DFT results

Au6Sn2Ge (C2/m), 119Sn Mössbauer spectrum by r²SCAN -> isomer shift at Sn nuclei (CaSnO3 or SnO2 standard) 2.32 mm/s, quadrupolar splitting for Sn 1.07 mm/s, Vzz at the Sn nucleus -12.7 ×10²¹ V/m², quadrupole asymmetry parameter for tin 0.32